Calculated properties

Formula  Space group  System  Method  Remark  Result  experiment
Sr₂Cu₂HfSe₅  C2/m  Co_{Cu}, x_Co = 16.7%  SOGGA  -  calculated HOMO-LUMO gap 0.000 eV  -
galena (PbS)  Fm3̄m  (110) facet, 10.4 Å thick layer  GGA-PBEsol  -  work function 4.34 eV  PbS (Fm-3m): work function 4.8 eV
Lu2O2Se  P63/mmc  (11-20) surface, 7.4 Å film  vdW-DF-cx  -  EA 2.74 eV  -
Al2In13Ga9Se24  P31m  close pair  r2SCAN+D3(BJ)  -  calculated widest gap in the density of states around EF 0.962 eV; calculated HOMO-LUMO gap 0.962 eV  -
Ba₂Au₃Zn₄Sn  C222  Ag_{Zn} (site 2 of 3), 1/12 substitution  PET-MAD-S 1.6 (machine-learned potential)  -  substitution energy E_sub 0.44 eV  -
Fr₂MnCl₄  I4/mmm  Br_{Cl} (next to 1 Mn), 1/16 substitution  r2SCAN+rVV10  -  total spin magnetic moment of the cell 0.000 Bohr magnetons; largest local magnetic moment (spin contribution) 4.549 Bohr magnetons  -
Ta₂RuCo₅  Cmmm  -  N12  -  formation energy per atom -0.25 eV per atom  -
Y₈GeP₃S₄  R3̄m  neutral V_{P}, supercell size: 32 atoms, reference: pure elements  SevenNet-l3i5 (machine-learned potential)  -  E_form 3.94 eV  -
InAl₃P₂Sb₂(112̄0) slab  P3m1  10.4 Å thick layer  HISS+SOC  doubtful: it includes the strain energy of another functional's geometry  surface energy γ 0.59 J/m²  -
Ag2Al  Cm  (010) surface, 5.8 Å film  HISS  doubtful: it includes the strain energy of another functional's geometry  surface energy γ 0.97 J/m²  -
Zr2Si  I4/mmm  -  GGA-PBEsol  -  formation energy per atom -0.76 eV per atom  Zr2Si (I4/mcm): formation enthalpy -210 kJ/mol (298 K)
In₅NP₃As(112̄0) slab  R3m  4.1 Å thick layer  WC  doubtful: it includes the strain energy of another functional's geometry  surface energy γ 0.47 J/m²  -